HSE06 gives CrCs<sub>2</sub>F<sub>5</sub> in P4/mmm, No. 123 a formation energy of -3.04 eV/atom.